Calculations on orthorhombic ZnAlV6 in No. 38 with DFT-PBEsol yield a calculated band-gap energy of 0.00 eV.
With DFT-HSE06, we obtain for orthorhombic ordered W0.75Mo0.25C in No. 38 a calculated band-gap energy of 0.00 eV.
With GW (G₀W₀@r2SCAN), we obtain for orthorhombic K2GeAs2 in No. 72 a calculated band-gap energy of 1.95 eV.
Calculations on hexagonal Al3PtZr3Si2 in No. 189 with HSE12s+SOC yield a calculated band-gap energy of 0.00 eV.
With DFT-HSE06, we obtain for Ga3AlP4 in P-4m2 (+1.5% biaxial strain in the (001) plane, other dimensions held) a calculated band-gap energy of 2.22 eV.
Calculations on MgMn2Se2Te in Imm2 with DFT-HSE06 (remark: not the ground state) yield a calculated band-gap energy of 2.10 eV.
With HSE06+D3, we obtain for rhombohedral TeS2 in No. 166 (uniaxial [11-20] strain of +3.6%) a calculated band-gap energy of 0.42 eV.
Calculations on CdHg3ZnSe5 in Imm2 (at 2 GPa) with rev-vdW-DF2 yield a calculated band-gap energy of 0.00 eV.
With HSE12s, we obtain for rhombohedral BiAgLi2Br6 in No. 146 (+3% biaxial strain parallel to (0001)) a calculated band-gap energy of 3.65 eV.
With B3LYP, we obtain for tetragonal Al2InNP2 in No. 119 (shear strain of +1.5% between the [100] and [001] directions) a calculated band-gap energy of 1.55 eV.
With DFT-HSE06, we obtain for rhombohedral Zn4MgSe2Te3 in No. 160 (uniaxial [1-100] strain of -2%) a calculated band-gap energy of 1.49 eV.
With DFT-HSE06, we obtain for Sr4Zn in Pm-3m (on the lattice of Sr4Ag) a calculated band-gap energy of 0.00 eV.